First-principles data

According to evGW0@PBEsol, Mg<sub>2</sub>SeTe<sub>3</sub>Zn<sub>2</sub> (P-4m2, #115) has a theoretical direct band gap of 2.785 eV and a median optical transition energy of 6.000 eV. According to WC, Ga<sub>4</sub>H<sub>4</sub>Li<sub>3</sub>Rb (Pm, #6) has a theoretical direct band gap of 0.206 eV.